First-principles data

RPBE on rescaled r2SCAN geometries predicts that Ar trapped at a vacancy of Rh in RhAl [Pm-3m] (Ar next to 8 Al and 6 Rh) (remark: not checked against measurements; the small cell strains the interstitial, raising its energy) has a ZPE-uncorrected E_bind(Ar_i–vacancy) with attraction taken as positive of 5.85 eV and a zero-point-corrected vacancy binding energy E_bind of interstitial Ar (ZPE from r2SCAN, positive when binding is favorable) of 5.87 eV.
RPBE on rescaled r2SCAN geometries predicts that Ar trapped at a vacancy of Si in RuSi [Pm-3m] (Ar adjacent to 8 Ru and 6 Si) (remark: not checked against measurements; the small cell strains the interstitial, raising its energy) has a ZPE-uncorrected E_bind(Ar_i–vacancy) with attraction taken as positive of 5.91 eV and a zero-point-corrected vacancy binding energy E_bind of interstitial Ar (ZPE from r2SCAN, positive when binding is favorable) of 5.91 eV.
PBEsol on rescaled r2SCAN geometries gives Ar trapped at a vacancy of Ti in TiSi2 [Cmcm] (Ar next to 10 Si and 2 Ti) (remark: not checked against measurements; the lowest interstitial has a host atom off its site, which may take a high barrier to reach; the small cell strains the interstitial, raising its energy) a ZPE-uncorrected E_bind(Ar_i–vacancy) with attraction taken as positive of 4.60 eV and a zero-point-corrected vacancy binding energy E_bind of interstitial Ar (ZPE from r2SCAN, positive when binding is favorable) of 4.60 eV.
PBEsol on rescaled r2SCAN geometries predicts that Ar trapped at a vacancy of N in TaN [P-62m] (Ar adjacent to 5 Ta and 4 N) (remark: not checked against measurements; the small cell strains the interstitial, raising its energy) has a ZPE-uncorrected E_bind(Ar_i–vacancy) with attraction taken as positive of 2.04 eV and a zero-point-corrected vacancy binding energy E_bind of interstitial Ar (ZPE from r2SCAN, positive when binding is favorable) of 2.06 eV.